Simulation summary

Q: What does a mean-field microkinetic model on rev-vdW-DF2 (worse than guessing on published processes) give for thermal ALD of Ir on Ir(111) from Ir(C2H4)2(acac), then NH3, then H2 (doses: 10 Pa for 2 s then 100 Pa for 10 s then 100 Pa for 10 s, with 5 s purges, acac: acetylacetonate) (remark: this model missed its lab check; the model has no sink for the precursor's carbon, so any that stays limits growth; self-limited growth, with solid C favoured)?
A: The net Ir growth per cycle (200 °C) is 1.4 atoms/nm² and the net Ir growth per cycle (300 °C) is 1.4 atoms/nm².